Calculated properties

Within PBEsol (partly with r2SCAN force constants) + T-matrix and Boltzmann transport, I on C's site in 3C-SiC (F-43m) (charge +3, no free-carrier scattering) (remark: the same calculation in r2SCAN missed its lab check on dopants that give free carriers; the defect's scattering is probably a little low; may not be converged in the phonon mesh; rough, as it's largely extrapolated to long waves; from a small supercell, whose images affect the defect strongly) is found to have a κ_lat(300 K) at a defect concentration of 1×10²¹ cm⁻³ of 48.0 W m⁻¹ K⁻¹. Within r²SCAN, an O atom (bonded to 4 In; 3.09 Å from the defect) at interstitial H (charge -1; as a hydroxyl; nearest metals In at 2.6 Å, In at 2.6 Å, Zn at 2.7 Å, In at 2.8 Å and In at 2.8 Å) in non-crystalline In–Ga–Zn oxide with [In]:[Ga]:[Zn] = 4:1:1 (remark: such values missed their lab check; a learned potential made the glass; metals trap two of the electrons, and in HSE06 such forms are almost never as stable as charge +1) is found to have an electric quadrupole coupling constant C_Q of the O-17 nucleus of 2.62 MHz and an asymmetry parameter η of the electric field gradient tensor of 0.49. Within PBEsol on r2SCAN geometries, the recoil ejection of GeH from the surface of H-terminated Ge(111) (one H per surface Ge atom) (GeH recoiling as a unit along the outward normal, bound to the surface by 3 Ge–Ge bonds, its Ge initially 1.55 Å below the uppermost atom, 1.25 nm² supercell at 0 K) (remark: the same calculation in r2SCAN missed its lab check on differences between elements' cohesive energies) is found to have a frozen-geometry removal energy E_rem of neutral GeH of 5.56 eV. perovskite SrTiO3 with 4 Ca for Sr in 8 formula units (one quasi-random cell, (001) film clamped to the lattice of LaNiO3, space group Pm, pseudocubic axes a ≤ b) was studied in r2SCAN+rVV10 (remark: not checked against measurements; the perovskite cell's tilts and polarity may come from its cation order; for one orientation of the dopants), where its average bond angle at the anions bridging octahedra equals 160.9 degrees. α-cristobalite SiO2(101) with 4.9 F per nm², after adsorbing 3.7 HF per nm² (1.63 nm² cell) was studied in HSE06//r2SCAN+rVV10 (remark: a rebuilt layer, which a real surface needn't reach), where its valence-band maximum (VBM) of the upper half-slab on the absolute vacuum scale equals -10.23 eV and its lowest empty level of the top half of the slab, measured from vacuum equals -2.24 eV. Within r²SCAN, the H-H pair (H_i–H_i) in GaN (charge state 0, C_3v symmetry) is found to have a H–H bond length at the defect of 0.728 Å and a total magnetic moment (spin contribution) of 0 μB. A Zn atom (bonded to 4 O; 3.52 Å from the defect) at interstitial H (charge -1; as H on metal; nearest metals Zn at 1.9 Å, In at 1.9 Å, Ga at 2.6 Å, In at 2.8 Å and Zn at 2.8 Å) in non-crystalline In–Ga–Zn oxide with [In]:[Ga]:[Zn] = 1:3:2 was studied in r²SCAN (remark: such values missed their lab check; a learned potential made the glass; usually not the lowest form at this charge; includes a lasting rearrangement of the glass), where its ⁶⁷Zn quadrupolar coupling constant C_Q equals 17.7 MHz and its asymmetry parameter η of the electric field gradient tensor equals 0.89. aqueous [Ce(C6H4O2)(H2O)7]⁺ (tricapped trigonal prismatic, doublet, ligand bound by 2 phenolic O; ligand, in any protonation state: catecholate) was studied in B3LYP-D4/C-PCM with no outer waters, where its shortest bond length from Ce to the ligand's phenolic O equals 2.397 Å, its longest bond length from Ce to the ligand's phenolic O equals 2.417 Å, its shortest cerium–water bond length equals 2.625 Å and its longest Ce–OH2 bond length equals 2.728 Å. An O atom (bonded to 1 In, 1 Ga and 2 Zn at 1.91 to 2.34 Å) in non-crystalline In–Ga–Zn oxide with [In]:[Ga]:[Zn] = 2:2:1 (no defects, quench #5) was studied in r2SCAN with semicore states (remark: such values missed their lab check; a learned potential made the glass), where its electric quadrupole coupling constant C_Q of the O-17 nucleus equals -1.86 MHz. the gas-phase dissociation Hf(SiMe3)(OMe)3 → Hf(OMe)3 + SiMe3 was studied in B2GP-PLYP-D3(BJ)//ωB97X-D3(BJ) (remark: not checked against measurements), where its bond dissociation energy at 0 K equals 2.87 eV. the Si–O bond-breaking reaction in the etching of SiO2 by aqueous OH⁻ with N(CH3)4⁺, modeled by the Si(OSiH3)(OH)2-OSiH3 cluster (3 extra explicit H2O, [preassociated etchant] = 1 M, associative mechanism) was studied in ωB97M-V/C-PCM//B3LYP-D4 (remark: this method missed its lab check), where its Gibbs free energy of association of the separated reactants into the reactant complex at 25 °C equals -33.8 kJ/mol, its first transition-state free energy with respect to infinitely separated reactants (silicon–oxygen bond formation and hydrogen transfer, 25 °C) equals 22.8 kJ/mol, its ΔG of the adduct intermediate with respect to the separate reactants at 25 °C equals -16.4 kJ/mol, its Gibbs free energy of TS2 (Si–O bond cleavage) relative to the separated reactants at 25 °C equals 12.9 kJ/mol and its relative Gibbs energy of the post-reaction complex (25 °C, separated reactants as zero) equals -32.0 kJ/mol. The reaction O-H* + HfBr4 → O-HfBr3* + HBr (first ligand exchange) on hydroxylated m-HfO2(-111) with 2.3 terminal and 2.3 bridging OH groups per nm² (1.31 nm² supercell) was studied in transition-state theory on rev-vdW-DF2//r2SCAN+rVV10 (remark: r2SCAN+rVV10 missed its lab check on barriers; a lower path may exist; other bonds change too; the products lie above the transition state), where its lg(k/s⁻¹), adsorbed state → TS, at 100 °C equals 4.1, its lg(k/s⁻¹), adsorbed state → TS, at 200 °C equals 5.9, its lg(k/s⁻¹), adsorbed state → TS, at 300 °C equals 7.1 and its lg(k/s⁻¹), adsorbed state → TS, at 400 °C equals 7.9.